Simulation summary

Crystal, Symmetry, System, Method, Remark, Result, observed
orthorhombic ordered Ge0.375Si0.625, Amm2, "neutral germanium interstitial (Ge_{i}), 32-atom supercell, Si-rich conditions", DFT (LDA), -, ΔEf 3.33 eV, -
rhombohedral Li2NbO6Ta, R3, -, SevenNet-l3i5 (machine-learned potential), -, mean atomic volume 11.0 Å^3/atom, -
rhombohedral GaGeTe, R-3m, "2D form, 1L nanosheet", DFT (LDA), -, valence band maximum below the vacuum level 5.06 eV, -
rhombohedral AlAsInSb, R3m, -, PBE+D3, -, theoretical energy gap between occupied and unoccupied states 0.191 eV, -
(100) tetragonal Al4CuRu surface, I422, 11.9 Å thick, PET-OMAD-S (machine-learned potential), -, surface energy σ 1.82 J/m^2, -
Pt2Mo-type Ni2V, -, -, DFT-PBEsol, -, DOS near EF (about ±0.2 eV) 0.899 states/eV per atom; Fermi velocity averaged over the Fermi surface 3.343 10⁵ m/s, -
tetragonal CdHgSTe, P-4m2, "chlorine replacing sulfur (ClS), 1 out of 8", DFT-r2SCAN, -, substitution energy E_sub -0.27 eV, -
(10-10) C14 Os2Y surface, -, 4.5 Å thick, DFT-r2SCAN, -, WF 3.07 eV, -
monoclinic Ag2Co2Ge3Si, Pm, -, r2SCAN+rVV10, doubtful: it includes the strain energy of another functional's geometry, enthalpy of formation 0.06 eV atom⁻¹, -
monoclinic Mo3S5TaTe3, Pm, -, PBE+D3(BJ), -, DOS near EF (about ±0.4 eV) 0.306 states/eV per atom, -
monoclinic Al2NbO8Ta, P2, -, MACE-MPA-0 (machine-learned potential), -, mean atomic volume 10.4 Å^3/atom, -
low cristobalite (O2Si), -, "(001) surface, 5.3 Å thick", WC, -, valence band maximum below the vacuum level 7.77 eV, O2Si (amorphous): ionisation energy 9.4 eV